Calculations on the reaction In-O + CH3OH → In-OCH3 + H-O of one molecule with one In-O bond in non-crystalline In2O3 (at one 2.24 Å bond chosen for a low-lying TS, where the attacked In has 5 O neighbors and the leaving O has 4 In, at 97°, 101° and 135° to the bond) with rev-vdW-DF2 on r2SCAN+rVV10 geometries (remark: the same calculation in r2SCAN+rVV10 missed its lab check on reaction energies; a learned potential made the glass; other bonds change too; the search is unsure in glasses with a metal; the molecule falls apart with no barrier) yield an overall reaction energy from the free gas molecule and guest-free glass to the product (negative if downhill) of 2.22 eV. With rev-vdW-DF2, we obtain for the elementary step CH3NC(CH2)NCH3* → CH3NC(CH2)NCH2* + H* on the Al/Cu-terminated θ-CuAl2(101) surface (remark: not checked against measurements) an energy of reaction with all species adsorbed separately of 0.12 eV. Calculations on the reaction cyclo[CH2CHCHCHCHCH]* → C6H6* + H* on Pt(111) with RPBE//rev-vdW-DF2 (remark: not checked against measurements) yield an energy of reaction with all species adsorbed separately of -0.22 eV. With RPBE//rev-vdW-DF2, we obtain for the reaction Ti(CH3CH(CH3)O)* → Ti(CH3C(CH3)O)* + H* on Si/Ti-terminated C54-TiSi2(131) (axes a < b < c) (remark: this method puts whole depositions too far uphill) an energy of reaction with all species adsorbed separately of 0.37 eV. With r2SCAN+rVV10//rev-vdW-DF2, we obtain for the dissociation of adsorbed HCOOH into adsorbed COOH and H on CO-precovered Ru(10-15) (8.9 CO per nm²) (in-plane cell area 1.35 nm²) (remark: not checked against measurements; the layer rearranges into a higher form than its reference, and a lower one may exist; the search may have missed a lower arrangement of the layer) an energy of reaction with all species adsorbed separately of -0.09 eV. With rev-vdW-DF2//r2SCAN+rVV10, we obtain for the etch step (*P)2(*PF)GaF → the surface without it + GaF(g) (GaF leaving; once the site has reacted with 1 F2) on clean GaP(110) surface (surface area of 1.25 nm² per cell) (remark: not checked against measurements; it's only for a move to another site) a ΔE_rxn (to adsorbed products) of 1.46 eV. With optB88-vdW//rev-vdW-DF2, we obtain for the dissociation of adsorbed HCOOH into adsorbed HCOO and H on CH2CHCH2-precovered Rh(211) (2.8 CH2CHCH2 per nm²) (in-plane cell area 1.07 nm²) (remark: not checked against measurements) an energy of reaction with all species adsorbed separately of -0.79 eV. Calculations on the reaction AlH(CH3)2* → Al(CH3)2* + H* on Al-terminated γ-TiAl(110) precovered with 10.2 CH3 per nm² (in-plane cell area 1.37 nm²) with rev-vdW-DF2 (remark: this method puts whole depositions too far uphill; the surface itself rearranges; an adsorbed state may be short-lived; it may split as it lands; a bond is so stretched that an adsorbate may be little more than its pieces; the layer rearranges into a higher form than its reference, and a lower one may exist; the layer rearranges into a lower form than its reference; the layer has a lower arrangement that the search missed; may include a further rebuilding of the surface) yield an energy of reaction with all species adsorbed separately of -0.13 eV.